Computed values

1. hydroxylated hexagonal La2O3(0001) surface at a coverage of 10.0 OH nm⁻², adsorbed product of the step O-H* + O-AlMeCl* → (O)2AlCl* + CH4 (earlier: AlMe2Cl monomer binds at O-H and loses Me as CH4), surface coverage 0.83 nm⁻²: r2SCAN on r2SCAN+rVV10 geometries (remark: one of several forms of this termination; the surface is metastable, as it has a lower form; the product may have lower forms) change in the vacuum energy level from the adsorbate-free to the adsorbate-covered surface 1.13 eV
2. bixbyite In2O3, Al–W defect pair (Al(In)–W(In)), charge state +3, C1 symmetry: r2SCAN smallest bond length r(Al–O) at the defect centre 1.822 Å, total spin magnetic moment 0 Bohr magnetons
3. antipolar orthorhombic (Pbca) ZrO2 with uncompensated vacancies on 3.12% of the O sites, clamped to the polar phase's (111) plane at +2% biaxial strain, in its own lowest orientation, Zr32O62 cell: r2SCAN+rVV10 unit-cell volume per cation site 34.42 Å³, mean in-plane stress (tensile positive) 7.8 GPa
4. hydroxylated monoclinic HfO2(-111), with 2.3 terminal OH and 2.3 bridging OH per nm², reaction O-H* + TiI4 → O-TiI3* + HI (first ligand exchange), 1.31 nm² supercell: transition-state theory on HSE06-D3(BJ)//r2SCAN+rVV10 (remark: r2SCAN+rVV10 missed its lab check on barriers; a lower path may exist) log10(k/s⁻¹) for barrier crossing from an intermediate at 100 °C 0.8, log10(k/s⁻¹) for barrier crossing from an intermediate at 200 °C 3.4, log10(k/s⁻¹) for barrier crossing from an intermediate at 300 °C 5.1, log10(k/s⁻¹) for barrier crossing from an intermediate at 400 °C 6.3
5. sphalerite-structure Al0.75Sc0.25N:(Ca,Si) with 2.08 at.% Ca and 2.08 at.% Si relative to all cations, fully relaxed, single Al34Sc12SiCaN48 SQS: r2SCAN+rVV10 effective coordination number of aluminum 4.0, average bond length of Al 1.908 Å, effective coordination number of scandium 4.0, average bond length of Sc 2.064 Å, effective coordination number of calcium 4.0, average bond length of Ca 2.225 Å
6. CZr (space group Fm-3m), Mg impurity, chemical potentials bounded by the elemental phases or spontaneous vacancy formation, competing compounds not considered: optB86b-vdW on r2SCAN geometries (remark: not checked against measurements) Q_int (equilibrium, Zr-rich, from the most stable site) 4.60 eV, Q_int (equilibrium, C-rich, from the most stable site) 5.79 eV
7. F-covered Au(100) at a coverage of 11.9 F atoms/nm², starting from the clean surface, reaction HF(g) → F(surface) + 1/2 H2(g), 1.34 nm² surface cell: r2SCAN+rVV10 (remark: this method missed its lab check; a rebuilt layer, which a real surface needn't reach) average ΔE of reaction over the coverage range from zero to the present coverage 0.89 eV
8. AuAl2 (space group Fm-3m), Sn on Au's site: RPBE on r2SCAN geometries (remark: not checked against measurements) Sn impurity formation energy, referenced to bulk Sn and bulk Au 2.14 eV
9. a single Ni adatom at an A step (with a square microfacet) of Ir(111): r2SCAN+rVV10 (remark: functionals disagree on its spin) distance to the closest Ir atom at the foot of the step 2.45 Å, atoms-in-molecules (Bader) charge at the step foot 0.36 e, magnitude of the Hirshfeld spin moment at the step's foot 1.01 Bohr magnetons
10. β-CSi, Al–vacancy defect pair (Al(Si)–Vac(C)), 3C polytype, charge 0, spin 1/2, about Cs symmetry, nucleus: Si with 3 C at 1.87 to 1.90 Å, with the most spin: HSE06 Voronoi spin population of the atom 0.369 electrons, N_s↑ − N_s↓ in the atom's PAW sphere 0.040 electrons, integrated p spin density inside the atomic PAW sphere 0.138 electrons, d-orbital spin population in the atom's PAW sphere 0.003 electrons
11. amorphous SiO2 with 4.1 OH/nm², band of the bend of OH bonded to Si (the highest in wavenumber of 3 such; one mode per cell) at the reacting site after the step (O)2Hf(NEtMe)2* + H2O → (O)2Hf(NEtMe)(OH)* + HNEtMe (earlier: Hf(NEtMe)4 binds at O-H and loses NEtMe as HNEtMe, then the grafted group loses NEtMe as HNEtMe to another O-H), cell area 1.5 nm²: rev-vdW-DF2 (remark: not checked against measurements; one small patch, and a learned potential made the glass; the product may have lower forms) IR band intensity per simulation cell (electric field along the surface normal) 34 km/mol
12. a-Ga-Zn-O (cation ratio Ga:Zn = 2:1), O atom (neighbours Ga at 1.82 Å (which has 4 O), Ga at 1.84 Å (4 O), Zn at 2.05 Å (4 O)), sample 4, generated by quenching, no defect introduced: r2SCAN (remark: not checked against measurements; a learned potential made the glass) ΔE_B(O 1s, initial state) with respect to the pristine-film O average -0.18 eV
13. product complex of the gas-phase ligand exchange Mo((CH3)3CN)2(N(CH3)2)2 + BH3 → MoH((CH3)3CN)2(N(CH3)2) + BH2N(CH3)2, spin singlet: PBE0-D3(BJ)//ωB97X-D3(BJ) (remark: not checked against measurements) enthalpy at 298 K with respect to the infinitely separated reactants -216.0 kJ mol⁻¹
14. BeSe (space group F-43m), in tension along [100], other stresses relaxed: PBEsol (remark: past the first instability in r2SCAN) true stress at 30% elongation 28.8 GPa, true stress at 32.5% elongation 30.4 GPa, true stress at 35% elongation 31.7 GPa, true stress at 37.5% elongation 32.8 GPa, true stress at 40% elongation 33.8 GPa, true stress at 42.5% elongation 34.5 GPa
15. gaseous AsH2(SiMe3), name: (trimethylsilyl)arsine: G0W0@ωB97X-D3(BJ)//ωB97X-D3(BJ) negative of the energy of occupied level 7 relative to vacuum, counted from the highest, degenerate levels grouped 14.0 eV, negative of the energy of occupied level 8 relative to vacuum, counted from the highest, degenerate levels grouped 14.6 eV, negative of the energy of occupied level 9 relative to vacuum, counted from the highest, degenerate levels grouped 15.6 eV, negative of the energy of occupied level 10 relative to vacuum, counted from the highest, degenerate levels grouped 19.7 eV
16. AlInP2 (space group P-4m2), substitutional Ir impurity at the In site (Ir(In)): HSE06 closest iridium–phosphorus distance, charge state -1 2.30 Å, off-centre displacement of the Ir atom at charge -1 0.02 Å, closest iridium–phosphorus distance, charge state -2 2.33 Å, off-centre displacement of the Ir atom at charge -2 0.03 Å